Calculations on a neutral Cs vacancy in CsCaH3 [R-3m] (under -1% of biaxial strain in the (111) plane (on the ordered crystal's own axes), 45-atom cell) with LDA yield an average outward displacement of the defect's nearest neighbors of 0.159 angstrom and a maximum displacement of a host atom from its unrelaxed position of 0.174 angstrom.
With PBE+D3(BJ), we obtain for a neutral Se vacancy in InGa3SeS3 [P3m1] (32-atom cell) an average outward displacement of the defect's nearest neighbors of -0.214 angstrom and a maximum displacement of a host atom from its unrelaxed position of 0.221 angstrom.
Calculations on a neutral cobalt vacancy defect (VCo) in CoSbS [P213] (calculated in a cell of 24 atoms) with r2SCAN yield an average outward displacement of the defect's nearest neighbors of 0.047 angstrom and a maximum displacement of a host atom from its unrelaxed position of 0.144 angstrom.
With PBEsol, we obtain for a neutral tin-on-calcium antisite (SnCa) in ilmenite-type SnCaO3 (calculated in a cell of 30 atoms) an average outward displacement of the defect's nearest neighbors of 0.079 angstrom and a maximum displacement of a host atom from its unrelaxed position of 0.091 angstrom.
Calculations on a neutral antimony vacancy defect (VSb) in GaMg6Sb [Pmm2] (calculated in a cell of 32 atoms) with r2SCAN yield an average outward displacement of the defect's nearest neighbors of -0.059 angstrom and a maximum displacement of a host atom from its unrelaxed position of 0.193 angstrom.
With rVV10, we obtain for a neutral niobium-on-tungsten antisite (NbW) in WNbSe2Te2 [P-6m2] (calculated in a cell of 24 atoms) an average outward displacement of the defect's nearest neighbors of 0.031 angstrom and a maximum displacement of a host atom from its unrelaxed position of 0.033 angstrom.
Calculations on a neutral O vacancy (site 2 of 2) in Mg2AlNbO6 [R3] (40-atom cell) with LDA yield an average outward displacement of the defect's nearest neighbors of 0.004 angstrom and a maximum displacement of a host atom from its unrelaxed position of 0.077 angstrom.
Calculations on a neutral Ni vacancy in Fe2PtNi [Cmmm] (32-atom cell) with r2SCAN yield an average outward displacement of the defect's nearest neighbors of 0.015 angstrom and a maximum displacement of a host atom from its unrelaxed position of 0.096 angstrom.